{"formula": "PbHg4SeTe4", "sg": "R3m", "xc": "r²SCAN", "formation energy [eV atom⁻¹]": -0.2}
{"formula": "AuIn", "sg": "P4/mmm", "case": "+3% uniaxial strain along [001], other dimensions held", "xc": "revPBE+D3(BJ)", "remark": "doubtful", "average Fermi velocity [10⁵ m/s]": 11.96}